Computed values

SrCaGaTaO6 in #82, +3.6% (001) biaxial strain | DFT (r2SCAN) | theoretical minimum direct band gap: 4.602 eV
Mg2SSe in #115 | PET-OMAD-S (machine-learned potential) | softest optical mode frequency at q = 0 (negative if unstable): 87.63 cm^-1